Computed values

According to r2SCAN+rVV10, a neutral B atom on Ge's site in H-covered Ge(001)-2×1 (1.28 nm² cell) has an average length of the bonds to the host lattice formed by boron in the topmost atomic plane of 2.13 Å, a bond length averaged over all bonds from a second-atomic-layer B atom to the host lattice of 2.12 Å, a mean length of the B atom's bonds to the host (in the third atomic layer (between the dimer rows)) of 2.17 Å, a mean length of the B atom's bonds to the host (in the third atomic layer (under a dimer row)) of 2.12 Å, a mean length of the B atom's bonds to the host (in the fourth atomic layer (between the dimer rows)) of 2.17 Å and a mean length of the B atom's bonds to the host (in the fourth atomic layer (under a dimer row)) of 2.12 Å.